Calculated properties

According to HSE06, O8 Si2 Ti1 Zr1 in Pmma, orthorhombic (2 + 2 superlattice) has a mean Ti–neighbor distance (8 nearest neighbors) of 2.122 Å.
According to r²SCAN, Rh1 Ti2 in C2/m, monoclinic has a mean Ti–neighbor distance (8 nearest neighbors) of 2.736 Å.